With r2SCAN meta-GGA, we obtain for the point defect Te_Al in Rh2O3(II)-type Al2O3 (6.25% Te doping) a M_tot per cell of 1 Bohr magnetons and a maximum site-projected spin moment of 0.219 Bohr magnetons. Calculations on Mo substituting for Ti in cubic SrTiO3 in Pm-3m (1 in 8) with DD-r2SCANH (remark: doubtful) yield a M_tot per cell of 0.500 Bohr magnetons and a maximum site-projected spin moment of 0.564 Bohr magnetons. Calculations on K substituting for Ba in BaV3O8 in P21/m (1 in 4) with DFT (PBEsol) yield a M_tot per cell of 3 Bohr magnetons and a maximum site-projected spin moment of 0.442 Bohr magnetons. Calculations on P substituting for Se (next to 1 As and 1 Se) in As2Se5 in Fdd2 (1 in 20) with PBEsol+SOC (remark: doubtful) yield a M_tot per cell of 1.001 Bohr magnetons and a maximum site-projected spin moment of 0.271 Bohr magnetons. Calculations on a neutral Te-on-Pb antisite (site 1 of 5) in Pb5CdSe3Te3 in Pmm2 (24-atom cell) with DFT (PBEsol) (remark: doubtful) yield a M_tot per cell of 0.296 Bohr magnetons and a maximum site-projected spin moment of 0.094 Bohr magnetons. With r2SCAN meta-GGA, we obtain for the point defect Ru_Bi in Bi2O2Se in I4/mmm, #139 (6.25% Ru doping) a M_tot per cell of 5 Bohr magnetons and a maximum site-projected spin moment of 3.328 Bohr magnetons. With HSE06 hybrid DFT, we obtain for the point defect P_V^{×} in ZnPVO5 in C2/c, #15 (calculated in a cell of 32 atoms) a M_tot per cell of 6 Bohr magnetons and a maximum site-projected spin moment of 1.632 Bohr magnetons. With r2SCAN+rVV10, we obtain for the point defect Sc_Ta (site 1 of 2) in SrTa4O11 in P6_322, #182 (1 out of 8) a M_tot per cell of 2 Bohr magnetons and a maximum site-projected spin moment of 0.152 Bohr magnetons. Calculations on the point defect Pt_Nb in B-Nb2O5 (1 out of 8) with DFT (PBEsol) yield a M_tot per cell of 1 Bohr magnetons and a maximum site-projected spin moment of 0.276 Bohr magnetons. Calculations on the point defect C_O (3-fold site) in GdNbO4 in C2/c, #15 (1 out of 16) with r2SCAN meta-GGA yield a M_tot per cell of 30 Bohr magnetons and a maximum site-projected spin moment of 6.784 Bohr magnetons. With HISS, we obtain for the point defect Ti_Ga (site 3 of 6) in Ga6AlP3As4 in Cm, #8 (1 out of 18) a M_tot per cell of 1 Bohr magnetons and a maximum site-projected spin moment of 0.883 Bohr magnetons. With SCAN+rVV10, we obtain for the point defect V_In^{×} (site 6 of 6) in In6Al2P7Sb in R3m, #160 (calculated in a cell of 48 atoms) (remark: doubtful: the moment doesn't fit the electron count, so bands are partly filled on this k-mesh) a M_tot per cell of 1.75 Bohr magnetons and a maximum site-projected spin moment of 0.330 Bohr magnetons. With r2SCAN+rVV10, we obtain for a neutral Sn vacancy in Tl2MnSnTe4 in I-42m (32-atom cell) (remark: not the ground state) a M_tot per cell of 16 Bohr magnetons and a maximum site-projected spin moment of 4.452 Bohr magnetons. With DFT-LDA, we obtain for the point defect V_Zn^{×} in ScZnRhO4 in Imma, #74 (calculated in a cell of 28 atoms) (remark: doubtful: the moment doesn't fit the electron count, so bands are partly filled on this k-mesh) a M_tot per cell of 0.904 Bohr magnetons and a maximum site-projected spin moment of 0.198 Bohr magnetons. With GAM, we obtain for the point defect Si_P in Al8PAs7 in R3, #146 (1 out of 4) (remark: doubtful: the k-mesh, or the interpolation on it, may be too coarse) a M_tot per cell of 0.249 Bohr magnetons and a maximum site-projected spin moment of 0.027 Bohr magnetons. Calculations on the point defect Ni_Mg in rock-salt MgO (1 out of 27) with LDA+U yield a M_tot per cell of 2 Bohr magnetons and a maximum site-projected spin moment of 1.694 Bohr magnetons. With DFT (PBEsol), we obtain for the point defect Fe_Ge in stannite Cu2HgGeS4 in I-42m, #121 (1 out of 4) (remark: doubtful: the moment doesn't fit the electron count, so bands are partly filled on this k-mesh) a M_tot per cell of 3.778 Bohr magnetons and a maximum site-projected spin moment of 2.941 Bohr magnetons. With r2SCAN+D3(BJ), we obtain for the point defect Si_B in Li2AlBS4 in I-4, #82 (1 out of 8) (remark: doubtful: the moment doesn't fit the electron count, so bands are partly filled on this k-mesh) a M_tot per cell of 0.750 Bohr magnetons and a maximum site-projected spin moment of 0.170 Bohr magnetons. With DFT (PBEsol), we obtain for the point defect Vac_O^{×} (4-fold site) in CsVS2O8 in P-3, #147 (calculated in a cell of 36 atoms) a M_tot per cell of 6 Bohr magnetons and a maximum site-projected spin moment of 1.597 Bohr magnetons. With r2SCAN meta-GGA, we obtain for the point defect V_C^{×} (site 3 of 3) in CsNiC3N3S3 in P2_1/c, #14 (calculated in a cell of 44 atoms) (remark: doubtful: the cell isn't fully relaxed) a M_tot per cell of 8 Bohr magnetons and a maximum site-projected spin moment of 1.602 Bohr magnetons. With r2SCAN meta-GGA, we obtain for Cd substituting for In (site 1 of 2) in CsLaIn2I6 in R3 (12.5% Cd) a M_tot per cell of 1 Bohr magnetons and a maximum site-projected spin moment of 0.464 Bohr magnetons. Calculations on the point defect B_C in CsC2O2 in C2/m, #12 (1 out of 16) with r2SCAN meta-GGA yield a M_tot per cell of 1 Bohr magnetons and a maximum site-projected spin moment of 0.110 Bohr magnetons. With DFT (PBEsol), we obtain for the point defect Bi_Pb in La2PbTiO6 in R3, #146 (1 out of 4) a M_tot per cell of 1 Bohr magnetons and a maximum site-projected spin moment of 0.153 Bohr magnetons. Calculations on the point defect Ta_Pu in SrPuO4 in R-3m, #166 (25% Ta doping) with HSEsol yield a M_tot per cell of 5 Bohr magnetons and a maximum site-projected spin moment of 2.076 Bohr magnetons.